First-principles data

When VPtS<sub>4</sub> (#164) is calculated with PBEsol, the DOS within ~0.2 eV of E<sub>F</sub> is 0.348 states/eV per atom, the DOS spin polarization near E<sub>F</sub> is 71.09 % and the largest on-site spin moment is 1.431 Bohr magnetons.
We ran GFN1-xTB (tight binding) on a 2D sheet of NbMo<sub>2</sub>S<sub>3</sub>Se<sub>3</sub> (+1% in-plane biaxial strain) and found that its DOS within ~0.2 eV of E<sub>F</sub> is 0.726 states/eV per atom, its strain energy is 1.613 meV per atom and its mean in-plane 2D stress (positive = tensile) is 0.845 N/m.
We ran PBE on CdSnSeTe (#156) and found that its DOS within ~0.2 eV of E<sub>F</sub> is 0.055 states/eV per atom.
When ordered InTe<sub>0.6</sub>S<sub>0.4</sub> (#139) (uniaxial strain ∥ [100]: -3%) is calculated with PBE+D4, the DOS within ~0.2 eV of E<sub>F</sub> is 0.386 states/eV per atom.